## F-decorated V_N near the interface between Si$_3$N$_4$ and the polar GaN surfaces, 5.1 Å into the amorphous Si3N4 from interface 1, the Ga face, (0001), of GaN against Si3N4
DFT-HSE06 results
remark: one site in one model; includes a wider rearrangement of the stack; not checked against measurements
E$_b$ (>0 bound) vs. interstitial F at 4.7 Å in a-Si$_3$N$_4$, E$_F$ at mid-gap of GaN: 1.42 eV
E$_b$,F (positive if bound) w.r.t. interstitial F 4.7 Å into amorphous Si$_3$N$_4$ at E$_F$ = E$_C$(GaN): -2.44 eV